crystal; space group; theory; result
ScAl2Ge2; P-3m1; DFT (r2SCAN); "average volume of scandium atoms by Bader partitioning 12.3 Å^3; average volume of aluminum atoms by Bader partitioning 8.5 Å^3; average volume of germanium atoms by Bader partitioning 33.2 Å^3"
Sr4Rh2CuZn; P-6m2; r²SCAN+rVV10; "number of 4d electrons per rhodium atom in filled states 9.0; centre of gravity of the occupied Rh 4d states with respect to the Fermi energy -1.90 eV; number of 3d electrons per copper atom in filled states 9.8; centre of gravity of the occupied Cu 3d states with respect to the Fermi energy -2.96 eV; number of 3d electrons per zinc atom in filled states 10; centre of gravity of the occupied Zn 3d states with respect to the Fermi energy -7.27 eV"
ScI2; P6_3mc; r²SCAN+rVV10; electronic DOS at the Fermi energy 0.77 per eV per atom
CdTcO4I; C2/m; DFT (r2SCAN); "distance to the convex hull 10 meV per atom; cohesive energy (E_coh) 4.17 eV atom⁻¹; theoretical density 4.15 g/cm^3; E_form (SOC) -1.313 eV atom⁻¹"
FeNiPd6; P4/mmm; DFT (r2SCAN); theoretical E_gap 0.0 eV
ZrV3B4; Pmm2; DFT (r2SCAN); "reflectance at a wavelength of 450 nm 50 %; reflectance at a wavelength of 550 nm 49 %; reflectance at a wavelength of 633 nm 52 %; reflectance at a wavelength of 650 nm 52 %"
Li3Bi2PuSe6; C2/m; DFT (r2SCAN); "electron DOS mass m_de 12 m₀; conduction-band effective DOS at 300 K 1e+21 cm⁻³; splitting between the lowest CB and the next like-spin CB 0.00 eV; m*_DOS,h 21 m₀; valence-band effective DOS at 300 K 2.5e+21 cm⁻³; energy separation to the next valence band of the same spin 0.09 eV"
SrPd3Ge2; Imma; DFT (r2SCAN); electronic DOS at the Fermi energy 0.41 per eV per atom